Calculated properties

Formula	Symmetry	Case	Functional	Nearest-neighbor distance averaged over all atoms [Å]	Slab thickness between the outermost nuclei [Å]	Separation of the closest pair of atoms [Å]
Au4 Ni1 Zn3 (110) surface	#123	d_slab = 4.4 Å	r2SCAN meta-GGA	2.621	2.551	2.563
Au2 Ga1 La1 Sn1 (100) surface	#129	d_slab = 6.8 Å	r2SCAN meta-GGA	2.781	5.360	2.582